Calculated properties

1. RbBrF2 in R-3m, (11-20) surface, 9.1 Å film: optB88-vdW (remark: doubtful: it includes the strain energy of another functional's geometry) surface energy σ 0.23 J/m2
2. Ga$_{2}$AlPSb$_{2}$ in No. 1, point defect Al$_{Ga}^{×}$ (site 3 of 4), 36-atom supercell, referenced to the pure elements: PET-OMAD-S (machine-learned potential) defect formation enthalpy ΔH$_{f}$ -0.16 eV
3. KNa$_{2}$SbCl$_{6}$ in No. 146, point defect Mg$_{Na}$ (site 1 of 2), site fraction 1/8: r²SCAN (remark: doubtful: it includes the strain energy of another functional's geometry) substitution energy 1.18 eV
4. Mg2LaAs2, (10-11) film, about 10 Å thick (on the ordered crystal's own axes), with P for the outermost As: HISS density of states N(E) averaged over approximately E$_{F}$ ± 0.2 eV 0.407 states/eV per atom
5. Nb$_{2}$WMo$_{4}$ in No. 160, point defect Cr$_{Mo}$ (next to 4 Mo and 4 Nb), site fraction 1/16: GGA-PBEsol substitution energy 0.48 eV
6. Sc$_{4}$ZrN$_{4}$ in No. 87, point defect V$_{Sc}^{×}$, simulation box of 36 atoms: GGA-PBEsol density of states N(E) averaged over approximately E$_{F}$ ± 0.4 eV 0.314 states/eV per atom
7. MnFe$_{6}$Co$_{7}$ in No. 10: PET-OMat-S (machine-learned potential) isotropic shear modulus μ (Hill approximation) 82.45 GPa, Young's modulus E in the Hill approximation 212.9 GPa, Poisson's ratio (Voigt–Reuss–Hill average) 0.291
8. O1-nickel dioxide in No. 164, point defect Zn$_{Ni}$, Zn doping level: 11.1%: GW (G0W0@r2SCAN) calculated width of the largest electronic gap close to E$_{F}$ 0.942 eV, calculated E$_{LUMO}$ − E$_{HOMO}$ 0.684 eV
9. PtPd$_{2}$Al in No. 140: r²SCAN density of states N(E) averaged over approximately E$_{F}$ ± 0.4 eV 0.549 states/eV per atom
10. Sc$_{2}$Rh$_{4}$Ag$_{2}$B in No. 139: MACE-MPA-0 (machine-learned potential) K$_{0}$ 146 GPa
11. Ti$_{4}$VPd$_{3}$ in No. 123, (110) facet, 4.1 Å thick: PET-OMat-S (machine-learned potential) surface energy σ 1.67 J/m2
12. Mg$_{5}$Sb in No. 65, point defect Li$_{Mg}$ (site 2 of 3), site fraction 1/30: HSE (remark: doubtful: it includes the strain energy of another functional's geometry) substitution energy -0.38 eV